Calculated properties

At the HSE06 hybrid DFT level, Te-site As in rhombohedral AgInSeTe in #160 (1 out of 7) shows a substitutional energy of 0.96 eV.

At the DFT (PBEsol) level, As-site Ge in hexagonal Ti₄N₂AsSb in #187 (1 out of 4) shows a substitutional energy of 0.71 eV.

According to OFR2, In-site Pb (site 1 of 2) in monoclinic YScInN₃ in #5 (1 out of 6) (remark: doubtful: it includes the strain energy of another functional's geometry) has a substitutional energy of 2.16 eV.

According to r2SCAN meta-GGA, Se-site C in chalcopyrite silver aluminum selenide (1 out of 16) has a substitutional energy of 4.63 eV.

At the r²SCAN+D3(BJ)-ATM level, Ba-site Mg (site 1 of 2) in orthorhombic barium titanate in #20 (1 out of 6) shows a substitutional energy of 2.58 eV.

According to DFT-LDA, Pb-site Sn in orthorhombic PbClBr in #62 (1 out of 8) (remark: doubtful: it includes the strain energy of another functional's geometry) has a substitutional energy of 0.52 eV.

According to HSE06 hybrid DFT, Pd-site Fe in tetragonal Ti₂Pd₂Ni₂InAl in #115 (1 out of 8) (remark: doubtful: it includes the strain energy of another functional's geometry) has a substitutional energy of 1.93 eV.

According to DFT (PBEsol), Sn-site Al in monoclinic Hf₅SnSb₂ in #15 (1 out of 4) has a substitutional energy of -0.52 eV.

According to r2SCAN meta-GGA, Ge-site Al in tetragonal BeHgGeSe₄ in #82 (1 out of 5) has a substitutional energy of -0.65 eV.

According to PET-OMAD-S (machine-learned potential), Ga-site Zn in hexagonal YCu₃Ga₂ in #191 (1 out of 12) has a substitutional energy of 0.26 eV.

According to r2SCAN meta-GGA, Te-site Se in hexagonal HgZnSTe in #186 (1 out of 8) has a substitutional energy of -0.37 eV.

At the TM level, Ge-site Sn in LiNbO3-type zinc metagermanate in #161 (1 out of 8) (remark: doubtful: it includes the strain energy of another functional's geometry) shows a substitutional energy of 0.09 eV.